First-principles data

tetragonal (P42/nmc) Hf0.75Zr0.25O2 with uncompensated O vacancies on 6.25% of the O sites, fully relaxed, single Hf24Zr8O60 SQS
functional: LDA
remark: the same calculation in r2SCAN+rVV10 missed its lab check
energy relative to the polar Pca21 phase: 40.1 meV per formula unit

single Pb atom on freestanding 1T-HfS2 monolayer with two S vacancies at nearest sites on opposite faces
functional: r²SCAN+rVV10
remark: not checked against measurements; assumes that the spin changes freely
barrier to pass through the sheet from where it lands: 1.16 eV

Ga2O3 in the amorphous phase, O atom (bonded to 3 Ga; 2.96 Å from the defect) at interstitial H (charge -1; as a hydroxyl; nearest metals Ga at 2.5 Å, Ga at 2.6 Å, Ga at 2.9 Å, Ga at 3.2 Å and Ga at 3.2 Å)
functional: r2SCAN
remark: such values missed their lab check; a learned potential made the glass; it may ionize in a larger cell; metals trap two of the electrons
quadrupole coupling C_Q of ¹⁷O: 5.67 MHz
field-gradient asymmetry η: 0.37

wurtzite AlN in P63mc, Ni on Al's site, charge -2, spin 1/2, about Cs symmetry
functional: HSE06
net spin on all the Al atoms: -0.01 electrons
net spin on all the N atoms: 0.04 electrons
net spin on all the Ni atoms: 0.98 electrons

the gas-phase ligand exchange SiH2I2 + SnCl4 → SiHClI2 + SnHCl3
functional: PW6B95-D3(BJ)//ωB97X-D3(BJ)
remark: not checked against measurements
reaction enthalpy at 298 K: -19.3 kJ/mol

aqueous [Sn(C6H4O2)(OH)]⁻ ion, trigonal pyramidal, singlet, ligand bound by 2 phenolic O; ligand, in any protonation state: catecholate
functional: B3LYP-D4/C-PCM with 12 explicit outer waters
mean bond length from Sn to the ligand's phenolic O: 2.180 Å
mean bond length from Sn to hydroxide: 2.127 Å
number of hydrogen bonds donated to the outer waters: 1
number of hydrogen bonds accepted from the outer waters: 5

molybdenum in Im-3m, Ag randomly substituted for Mo, 12.0 for every 100 atomic sites of the perfect crystal
functional: PBEsol
shortest distance from Ag to the nearest Ag: 2.66 Å
shortest distance from Ag to the nearest Mo: 2.70 Å
shortest distance from Mo to the nearest Mo: 2.48 Å

commensurately strained Al0.25Ga0.75N on (0001) GaN, N atom (bonded to 4 Ga at 1.92 to 1.97 Å; 3.2 Å from the defect's centre; 6.1 Å into the GaN from the interface at the N face (000-1) of GaN) at an N vacancy (charge -1; 6.2 Å into the GaN from the interface at the N face (000-1) of GaN) in a stack
functional: r²SCAN ΔSCF on HSE06 geometries
remark: atoms' shifts narrowly missed their lab check; one small model of the interface; the alloy is an ordered stand-in
core-level N 1s binding-energy shift (relative to the mean line inside the GaN without the defect): -0.60 eV

single Rh adatom at a square-microfacet (A-type) step on the Ni(111) surface
functional: r²SCAN+rVV10
remark: this method missed its lab check on barriers
hopping barrier on the upper terrace: 0.015 eV
hopping barrier along the step's foot: 0.581 eV
barrier for descending the step by a hop, from its upper edge: 0.718 eV
Ehrlich-Schwoebel barrier by a hop (descent saddle less terrace saddle): 0.625 eV
barrier for descending the step by exchange, from its upper edge: 0.130 eV
Ehrlich-Schwoebel barrier by exchange (descent saddle less terrace saddle): 0.037 eV

α-quartz SiO2(0001) with 9.7 F per nm², etch step (*O)2SiF2 + H(g) → (*O)SiHF2 + *O• (H• breaking the Si-O back bond, from the Si side), 1.44 nm² cell
functional: r²SCAN+rVV10
remark: one edge is a state of the slab's back
highest occupied level of the slab (before the step, relative to vacuum): -9.36 eV
lowest unoccupied level of the slab (before the step, relative to vacuum): -2.79 eV

clean Al(111), surface Al atom (bonded to 6 Al, and to 2 Co of the adsorbate; 0.7 Å above the adsorbate-free surface's top heavy atom) beside the adsorbed product of the step CCTBA → CO* + C11H10Co2O5* (CCTBA dissociates at its Co-C bond), adsorbate coverage of 0.91 per nm²
functional: PBEsol ΔSCF on r²SCAN+rVV10 geometries
remark: its lab check passed, but had no case like this; the product may have lower forms
core-level Al 2p3/2 binding energy (from the Fermi level, calibrated to one measured line): 73.00 eV
core-level Al 2p3/2 binding-energy shift (relative to the substrate's own line): 0.35 eV

hexagonal lanthanum sesquioxide, Co substituting for La (Co_La), M_tot = 4 μ_B at q = 0, M_tot = 3 μ_B at q = -1
functional: DD-r²SCAN
remark: the host also self-traps holes; such values missed their lab check
emission width at 0 K (hole capture at charge -1): 0.56 eV

(2×1)-reconstructed Si(100) surface with each dimer atom capped by a single H, band of the antisymmetric N-C stretch of CH3 bonded to N (mixed with the rock of CH3 bonded to N; one mode per cell) at the reacting site after the step Si-H* + Mo(NtBu)2(NMe2)2 → Si-Mo(NtBu)2(NMe2)* + HNMe2, 1.2 nm² surface cell
functional: r²SCAN+rVV10
remark: the product may have lower forms
mean length of the stretching bonds: 1.454 Å
Cartesian force constant between the bond's two atoms (along the bond): 19.3 eV/Å²
share of the named motion in the band: 70 %

Ge-centred dangling bond with Si₂Ge back-bonds near the SiO2/Si0.5Ge0.5(001) interface with Si0.5Ge0.5 at its own relaxed lattice constant, 0.5 Å into the Si0.5Ge0.5 from interface 2, total charge -1, reaction: Ge-H + H in a bond of the channel → bare Ge + H2
functional: HISS
remark: one path at one site in one model; the bonds that change differ from those named; may include a change elsewhere in the stack; the same calculation in HSE06 missed its lab check
energy of the initial state relative to the neutral dangling bond alone, H2 in the gas and an electron at the conduction edge of Si0.5Ge0.5: -0.07 eV
energy of the transition state relative to the neutral dangling bond alone, H2 in the gas and an electron at the conduction edge of Si0.5Ge0.5: 1.18 eV
energy of the final state relative to the neutral dangling bond alone, H2 in the gas and an electron at the conduction edge of Si0.5Ge0.5: -0.40 eV

a 6-atom Mg cluster on Pt(111), unreacted with the surface
functional: PBEsol
remark: the same calculation in r2SCAN+rVV10 missed its lab check; a larger cell may hold a lower, longer shape
energy of the heaped or upright form less the flat-lying form: 1.52 eV

amorphous Si2N2O with surface concentrations [NH2] = 1.7 nm⁻², [OH] = 3.4 nm⁻² and [NH] = 3.4 nm⁻², etch step (*N)(*O)2Si(NH2) + HF(g) + NH3(g) → (*O)2SiF(NH2) + *NH + NH3(g) (HF breaking the Si-N back bond, with NH3 as the proton's relay), site: Si, initial bonds: O 1.63 Å, O 1.64 Å, N 1.71 Å, N 1.72 Å, bond broken: 1.72 Å, cell area: 1.18 nm²
functional: r²SCAN+rVV10
remark: one patch of a glass that a learned potential made; one site of one small amorphous model; the surface is metastable, as it has a lower form
calculated gap of the thin slab with its surface states (before the step): 4.44 eV

sphalerite zinc monoselenide, zinc divacancy (V_Zn–V_Zn), global-minimum configuration found for each charge state
functional: HSE06
remark: the pair may not be bound; an unsure charge correction; not checked against measurements
relaxation volume (charge -4, Fermi level at the valence band top): -14.4 Å³
relaxation volume (charge -4, Fermi level at the conduction band bottom): -60.6 Å³

SiF4(ads) on clean Ta(110), adsorbed without dissociation, 0.81/nm²
functional: r²SCAN+rVV10
remark: at best metastable, as a reacted form is lower in r2SCAN+rVV10
deformation energy of the surface: 0.27 eV
deformation energy of the adsorbate: 4.04 eV
interaction energy of the deformed adsorbate and surface: -5.29 eV
nonlocal dispersion term of the adsorption energy: -0.33 eV
zero-point energy change on adsorption: -0.03 eV
highest harmonic wavenumber of the adsorbate: 920 cm-1

γ-InSe (R3m) with Br on 3.12% of the Se sites (5.3×10²⁰ cm⁻³), bulk layered crystal, periodic array of neutral dopants, site beside 3 In (in its layer's upper half, along z), at the undoped r2SCAN+rVV10 lattice, site symmetry 3m
functional: r²SCAN+rVV10
remark: not checked against measurements; another form is close in energy, and other methods may prefer it
mean nearest-neighbor distance of Br: 2.826 Å
displacement of Br from the lattice site: 0.10 Å
mean nearest-neighbor distance of the replaced atom in the undoped host: 2.645 Å

amorphous Ga-Zn mixed oxide with a molar Ga-to-Zn ratio of 1:5, O atom (neighbours Zn at 1.86 Å (which has 2 O), Zn at 1.92 Å (4 O), Zn at 1.92 Å (4 O); 3.04 Å from the defect) at an O vacancy holding one H (charge 0; as H on metal; the missing O was bonded to 1 Ga and 3 Zn; nearest metals Zn at 1.6 Å, Ga at 1.9 Å, Zn at 2.3 Å, Zn at 2.3 Å and Ga at 3.2 Å)
functional: LAK on r²SCAN geometries
remark: not checked against measurements; a learned potential made the glass; it may ionize in a larger cell; this form is never the stable one in HSE06
isotropic ¹⁷O hyperfine coupling: -57.5 MHz
principal ¹⁷O hyperfine value (smallest in size): -49.8 MHz
principal ¹⁷O hyperfine value (middle in size): -50.2 MHz
principal ¹⁷O hyperfine value (largest in size): -72.6 MHz

O-site N dopant in amorphous InGaZnO (In/Ga/Zn = 2/3/1), O site originally coordinated by Ga (1.98 Å) and three In (2.14, 2.20 and 2.28 Å)
functional: HSE06
remark: a learned potential made the glass; not checked against measurements, and a related check on crystals missed; a single hole may be bound too weakly; one site in one model
transition level below conduction band (+1/0): -0.43 eV
transition level above valence band (+1/0): 2.89 eV

the reaction AlH(CH3)2* → AlH(CH3)* + CH3* on Al-terminated Al3Ti(110) precovered with 6.4 I per nm², 1.4 nm² cell
functional: harmonic transition-state theory on optB88-vdW//rev-vdW-DF2
remark: the same calculation in rev-vdW-DF2 missed its lab check on clean surfaces' barriers; the surface itself rearranges; the layer rearranges into a lower form than its reference; an adsorbed state may be short-lived; the layer has a lower arrangement that the search missed; counts from the reactant's rearranged layer
log10 of the forward rate constant in s⁻¹ (200 °C): 5.9
log10 of the forward rate constant in s⁻¹ (300 °C): 6.9
log10 of the forward rate constant in s⁻¹ (400 °C): 7.7

indium monoarsenide in F-43m, uniaxial tension along [100] superimposed on a constant hydrostatic pressure of 4 GPa, other stress components relaxed, stress and strain relative to the hydrostatic state
functional: r2SCAN
true tensile stress (at 1% tensile strain): 0.52 GPa
true tensile stress (at 2.5% tensile strain): 1.33 GPa
true tensile stress (at 5% tensile strain): 2.82 GPa
true tensile stress (at 7.5% tensile strain): 4.47 GPa
true tensile stress (at 10% tensile strain): 6.22 GPa
true tensile stress (at 12.5% tensile strain): 8.06 GPa

amorphous Ga-Zn mixed oxide with a molar Ga-to-Zn ratio of 1:2, Ga atom (bonded to 4 O; 3.11 Å from the defect) at an O vacancy holding one H (charge -1; as H on metal; the missing O was bonded to 4 Zn; nearest metals Zn at 1.8 Å, Zn at 1.8 Å, Zn at 2.0 Å, Zn at 2.2 Å and Ga at 3.1 Å)
functional: LAK on r²SCAN geometries
remark: such values missed their lab check; a learned potential made the glass; it may ionize in a larger cell; metals trap two of the electrons, and in HSE06 such forms are almost never as stable as charge +1
quadrupole coupling C_Q of ⁷¹Ga: 10.9 MHz